[DFT-r2SCAN] Cl segregated at the Σ5 (310)[001] symmetric tilt grain boundary in bcc W, solute at its minimum-energy site, area per solute 0.79 nm²: solute-to-nearest-W distance for the Cl solute = 2.35 angstrom, atoms-in-molecules (AIM) charge of the Cl solute atom = -0.80 e, Voronoi atomic volume of segregated Cl = 17.4 Å^3